Within HSE06, Rb2PtSe2 (Immm) is found to have a calculated band gap E<sub>g</sub> of 2.04 eV.
BaHfBi<sub>2</sub> (R-3m) was studied in PET-OMat-S (machine-learned potential), where its lowest zone-center optical phonon frequency (negative if imaginary) equals 70.20 cm^-1.
Within HSE06+BSE, wurtzite-stannite MgCu<sub>2</sub>SiS<sub>4</sub> (+1.5% equibiaxial strain in (001)) is found to have a refractive index at 589 nm including excitonic effects of 2.596.
Within SevenNet-l3i5 (machine-learned potential), HgBe<sub>3</sub>S<sub>3</sub>Te (R3m) is found to have an elastic tensor component C<sub>44</sub> of 0.78 GPa and a VRH Poisson's ratio of 0.311.